Within r²SCAN, an O atom (bonded to 2 Ga and 2 Zn; to 2 Ga and 1 Zn without the defect; 3.77 Å from the defect) at interstitial H (charge +1; as a hydroxyl; nearest metals Ga at 2.4 Å, Ga at 2.5 Å, Ga at 2.6 Å, Zn at 2.9 Å and Zn at 3.1 Å) in amorphous Ga-Zn-O with Ga:Zn = 1:1 (remark: not checked against measurements; a learned potential made the glass; includes a lasting rearrangement of the glass; without the cell's charged background, about 0.2 eV higher per unit of positive charge; with the core hole its sign may differ) is found to have an O 1s XPS binding energy shift (initial-state approximation) referenced to the mean of all O sites in the defect-free film of 0.27 eV and an initial-state O 1s core-level binding energy shift relative to the same atom in the defect-free structure of 0.06 eV.
The etch step *OH + *OH → *O + H2O(g) (H2O forming from OH and a neighbouring OH; once the site has reacted with 2 HCl) on clean RuO2(110) surface (surface unit cell of 1.18 nm²) was studied in transition-state theory on r²SCAN+rVV10 (remark: not checked against measurements; r2SCAN+rVV10's magnetism here may be an artefact; the initial surface may have a lower form; the products lie above the transition state), where its log10 of the first-order rate constant k (s⁻¹) for crossing the barrier at 25 °C equals -22.9, its log10 of the first-order rate constant k (s⁻¹) for crossing the barrier at 250 °C equals -7.1 and its log10 of the first-order rate constant k (s⁻¹) for crossing the barrier at 600 °C equals 1.3.
Within r²SCAN+rVV10, the reaction In-O + HBr → In-Br + H-O of one molecule with one In-O bond in InGaZnO4 (amorphous) (at one 2.19 Å bond picked for a low transition state, with the attacked In bonded to 6 O, and the leaving O to 1 Zn and 3 In at angles of 93°, 98° and 128° to the bond, in the product) (remark: a learned potential made the glass; other bonds change too; the molecule falls apart with no barrier; the attacked bond doesn't fully break) is found to have an attacked-In Bader charge of 1.94 e, a QTAIM charge of the leaving O atom of -1.30 e, a net atomic charge of the molecule's Br from Bader analysis of -0.60 e and a Bader effective charge of the H atom that undergoes transfer of 0.62 e.
Within r²SCAN ΔSCF on r²SCAN+rVV10 geometries, a C atom (bonded to 6 Ti of the surface) of reacted Mo(CO)6 (split into C4MoO4 (on Ti), C (on Ti), O (on Ti) and CO (on Ti)) on uncovered (0001) face of titanium (areal coverage of 0.84 per square nanometer) (remark: its lab check passed, but had no case like this; other products may be lower) is found to have a binding energy of the C 1s photoemission line (zero at the Fermi level, calibrated using one measured line) of 281.80 eV.